| formula | system | theory | remark | log10 of the site-normalized net reaction rate in s⁻¹ at 250 °C, with competing channels neglected | log10 of the site-normalized net reaction rate in s⁻¹ at 400 °C, with competing channels neglected | log10 of the site-normalized net reaction rate in s⁻¹ at 550 °C, with competing channels neglected |
|---|---|---|---|---|---|---|
| amorphous SiO2 surface bearing 4.1 OH groups per nm² | reaction O-H* + MoCl5 → O-MoCl4* + HCl at a full inhibitor layer of (dimethylamino)trimethylsilane (bound by SiMe3(NMe2) + H* → SiC3H9* + C2H7N; 2.8 per nm²), surface cell area 1.45 nm², p = 10 Pa | transition-state theory on r2SCAN+rVV10 | not checked against measurements; an unconfirmed saddle; one patch of a glass that a learned potential made; the separated products may be too high; the slab has a lower form; with estimated vibrations | -17.0 | -13.4 | -11.0 |